Computed values

r2SCAN+SOC predicts that positive charge carriers (holes) in CuC₃N₃H₄Br (space group #2) (remark: The holes are so heavy that they may hop rather than move in bands, which the calculation assumes) has a peak relaxation-time-normalized power factor at 300 K of 4.3 ×10¹⁰ W/(m K² s), a peak relaxation-time-normalized power factor at 600 K of 4.9 ×10¹⁰ W/(m K² s) and a peak relaxation-time-normalized power factor at 900 K of 4.9 ×10¹⁰ W/(m K² s).
HSE06+SOC gives electrons in Mg2PdO4 (space group Cmmm) a peak relaxation-time-normalized power factor at 300 K of 18 ×10¹⁰ W/(m K² s), a peak relaxation-time-normalized power factor at 600 K of 46 ×10¹⁰ W/(m K² s) and a peak relaxation-time-normalized power factor at 900 K of 68 ×10¹⁰ W/(m K² s).
HSE06+SOC gives positive charge carriers (holes) in CdSnAsP (space group #24) a peak relaxation-time-normalized power factor at 300 K of 9.1 ×10¹⁰ W/(m K² s), a peak relaxation-time-normalized power factor at 600 K of 32 ×10¹⁰ W/(m K² s) and a peak relaxation-time-normalized power factor at 900 K of 60 ×10¹⁰ W/(m K² s).
HSE06+SOC predicts that holes in BaBiO2(NO3) (space group Cm) has a peak relaxation-time-normalized power factor at 300 K of 6.1 ×10¹⁰ W/(m K² s), a peak relaxation-time-normalized power factor at 600 K of 13 ×10¹⁰ W/(m K² s) and a peak relaxation-time-normalized power factor at 900 K of 18 ×10¹⁰ W/(m K² s).